First-principles data

compound  symmetry  system  method  remark  result
trigonal Al6N4PAs  P3m1, trigonal  -  optB88-vdW  -  volume 14 Å³ per atom
orthorhombic Rb2TaNbO6  Imm2, orthorhombic  -  PBEsol  -  effective mass of electrons 0.48 m₀
CoRh6Pt  P4/mmm  -  HSE06  -  theoretical energy band gap 0.0 eV
trigonal In2AlN3  P3m1, trigonal  +1% [0001] uniaxial strain  HSE06@PBE  -  theoretical energy band gap 1.2 eV
Pb7Se3Te4  R-3m  -1.6% uniaxial strain along [0001]  PBEsol  -  volume 31 Å³ per atom
hexagonal SrFe2O6  P63/mcm, hexagonal  -  HSE06  not the ground state  largest local spin magnetic moment μ_spin 2.769 μB
PbHf2ZrO7  P21/m  -  HSE06  -  theoretical energy band gap 4.3 eV
monoclinic Sb2Ga2SSe5  Cm, monoclinic  -  HSE06+D3  -  theoretical Eg^dir 1.118 eV
tetragonal Nb2MoGe2  P4/mbm, tetragonal  -  HSEsol  -  softest optical mode frequency at q = 0 (negative if unstable) 98.04 cm⁻¹
monoclinic CoInRu4  Pm, monoclinic  -  MACE-MPA-0 (machine-learned potential)  -  G_Hill 97.40 GPa; Young's modulus (Voigt–Reuss–Hill average) 254.4 GPa; Hill-averaged Poisson ratio 0.306; isotropic aggregate VP 5.609 km s⁻¹; S-wave velocity of the polycrystalline material 2.967 km s⁻¹; Debye temperature from elastic wave velocities 405.3 K
tetragonal Mo3Al2  P4/mbm, tetragonal  -  LDA  -  near-Fermi-level density of states (DOS, window half-width ≈ 0.2 eV) 0.842 states/eV per atom
trigonal B4P2BiSb  P3m1, trigonal  -  HLE17  -  optical transition energy (median) 5.211 eV